First-principles data

Task: estimate the HSE06 result for NiAgCu6 [Pmm2] (-1% biaxial strain in the (010) plane).
Answer: atomic volume 12.4 Å³ per atom

Task: estimate the MACE-MPA-0 (machine-learned potential) result for RhCo4Ni [P3m1].
Answer: atomic volume 11.7 Å³ per atom

Task: estimate the MACE-MPA-0 (machine-learned potential) result for orthorhombic AlInScAg [#47].
Answer: atomic volume 19.7 Å³ per atom

Q: What does r2SCANh give for LaAsO4 [I41/a]?
A: The atomic volume is 13.2 Å³ per atom.

Q: What does PBEsol give for Mo4ZrN4 [I4/m]?
A: The atomic volume is 10.9 Å³ per atom.

Task: estimate the PET-OMat-S (machine-learned potential) result for AuSi4Sb2 [C2/m].
Answer: atomic volume 22.1 Å³ per atom

Task: estimate the N12 result for tetragonal Cd2OSe [#122].
Answer: atomic volume 21.5 Å³ per atom

Task: estimate the r²SCAN result for rhombohedral Fe2Se3 [#167].
Answer: atomic volume 16.2 Å³ per atom